Computed values

Q: What does r2SCAN meta-GGA give for Ba₂TaO₃N in Immm, #71 (carriers: electrons, per-atom: 0.1)?
A: The Tc at 0.1 e/atom electron doping (r2SCAN) is 0.7 K, the r2SCAN superconducting transition temperature from anisotropic theory with 0.1 added electrons per atom is 0.9 K, the r2SCAN electron-phonon coupling constant λ at a doping of 0.1 electrons per atom is 0.38 and the Allen-Dynes logarithmic average frequency ωln for n-type doping of 0.1 carriers per atom, calculated with r2SCAN is 24.3 meV.